Computed values

Q: What does HSE06 give for a S_O center in rutile SnO2 (charge +1, spin 1/2, about C2v symmetry, nucleus: Sn with 5 O at 1.91 to 2.08 Å and 1 S at 2.36 Å, 2.36 Å from the atom with the most spin) (remark: this charge is never the stable one; the isotropic part lacks core polarization)?
A: The principal ¹¹⁹Sn hyperfine value (smallest in size) is 105 MHz, the principal ¹¹⁹Sn hyperfine value (middle in size) is 108 MHz and the principal ¹¹⁹Sn hyperfine value (largest in size) is 118 MHz.